{"formula": "Bi2 O4 Rb1 Tl1", "sg": "No. 5", "xc": "SevenNet-0+D3(BJ) (machine-learned potential)", "bulk modulus [GPa]": 25}
{"formula": "MgZnSn2O6", "sg": "R3", "xc": "rigid-ion Morse (force field)", "bulk modulus [GPa]": 149}
{"formula": "Cd1 S1 Se1 Zn1", "sg": "No. 25", "xc": "DFT (PBEsol)", "bulk modulus [GPa]": 63}
{"formula": "Co3Ge2", "sg": "P-6m2", "xc": "PET-OMat-S (machine-learned potential)", "bulk modulus [GPa]": 158}
{"formula": "Co1 Mg1 O2", "sg": "No. 156", "case": "constrained to the MgMnO₂ lattice", "xc": "PET-OMat-S (machine-learned potential)", "bulk modulus [GPa]": 91}
{"formula": "Sn3Si", "sg": "P-4m2", "xc": "DFT (PBEsol)", "bulk modulus [GPa]": 50}
{"formula": "tetragonal hafnia", "expt.": "HfO2 (PbCl2 type, Pnma): bulk modulus 340 GPa", "xc": "DFT (PBE)", "bulk modulus [GPa]": 180}
{"formula": "Ga5 Li18 Si3", "sg": "No. 156", "xc": "PET-OMat-S (machine-learned potential)", "bulk modulus [GPa]": 31}
{"formula": "Au", "sg": "Fm-3m", "expt.": "bulk modulus 165 GPa (typical value)", "xc": "LAK", "bulk modulus [GPa]": 101}
{"formula": "Mg4 O5 Zn1", "sg": "No. 87", "xc": "rigid-ion Morse (force field)", "bulk modulus [GPa]": 172}
{"formula": "Mo1 Se1 Te1", "sg": "No. 186", "xc": "PET-OMat-S+D3(BJ) (machine-learned potential)", "bulk modulus [GPa]": 55}
{"formula": "Ta5Nb5N12", "sg": "P321", "xc": "MACE-MPA-0 (machine-learned potential)", "bulk modulus [GPa]": 284}
{"formula": "In1 N2 Sc1", "sg": "No. 166", "xc": "vdW-DF-cx", "bulk modulus [GPa]": 189}
{"formula": "Al2 N1 P1", "sg": "No. 115", "case": "constrained to the Ga₂NP lattice", "xc": "r2SCAN meta-GGA", "bulk modulus [GPa]": 111}
{"formula": "Lu1 Ni1 P1", "sg": "No. 216", "xc": "PET-OMat-S+D3(BJ) (machine-learned potential)", "bulk modulus [GPa]": 139}
{"formula": "Ga1 S2 Se1 Ti2", "sg": "No. 5", "xc": "PET-OMat-S (machine-learned potential)", "bulk modulus [GPa]": 69}
{"formula": "cadmium thiogallate (CdGa₂S₄)", "sg": "No. 227", "xc": "PET-OMat-S (machine-learned potential)", "bulk modulus [GPa]": 70}
{"formula": "Al1 As1 Bi1 In1", "sg": "No. 25", "xc": "PET-MAD-S 1.6 (machine-learned potential)", "bulk modulus [GPa]": 50}
{"formula": "Ca1 O4 Zn3", "sg": "No. 38", "xc": "MACE-MPA-0+D3(BJ) (machine-learned potential)", "bulk modulus [GPa]": 111}
{"formula": "L10 NiFe", "sg": "No. 123", "xc": "DFT (PBE)", "bulk modulus [GPa]": 199}
{"formula": "Cd3 Te4 Zn1", "sg": "No. 156", "xc": "Stillinger-Weber (force field)", "bulk modulus [GPa]": 46}
{"formula": "Ge1 Mg1 N1 Sb1", "sg": "No. 156", "xc": "DFT (PBEsol)", "bulk modulus [GPa]": 55}
{"formula": "Na2 Zn1", "sg": "No. 140", "xc": "DFT (PBE)", "bulk modulus [GPa]": 14}
{"formula": "L12 NbZn₃", "sg": "No. 221", "xc": "DFT (PBEsol)", "bulk modulus [GPa]": 140}
{"formula": "2H-molybdenum diselenide", "case": "at p = 1 GPa", "expt.": "MoSe2 (P63/mmc) at ambient pressure: bulk modulus 45.7 GPa", "xc": "GFN1-xTB (tight binding)", "remark": "doubtful: it relaxed to a cell whose proportions differ from the given one's by over 8%", "bulk modulus [GPa]": 50}
{"formula": "Co5 Fe6 Pt1", "sg": "No. 47", "xc": "SevenNet-l3i5 (machine-learned potential)", "remark": "doubtful: it relaxed to a cell whose proportions differ from the given one's by over 8%", "bulk modulus [GPa]": 133}
{"formula": "C3 Si1 V4", "sg": "No. 194", "xc": "r2SCAN meta-GGA", "bulk modulus [GPa]": 254}
{"formula": "Li2 O6 Sb1 V1", "sg": "No. 83", "xc": "PET-OMat-S (machine-learned potential)", "bulk modulus [GPa]": 152}
{"formula": "Co1 Pt3 Si4", "sg": "No. 6", "xc": "PET-OMat-S (machine-learned potential)", "bulk modulus [GPa]": 181}
{"formula": "Hg1 S2 Te2 Zn3", "sg": "No. 156", "xc": "Stillinger-Weber (force field)", "bulk modulus [GPa]": 85}
{"formula": "AgAlSeS", "sg": "I212121", "xc": "DFT (PBE)", "bulk modulus [GPa]": 57}
{"formula": "Co1 Pd1 Si2", "sg": "No. 123", "xc": "PET-OMat-S (machine-learned potential)", "bulk modulus [GPa]": 166}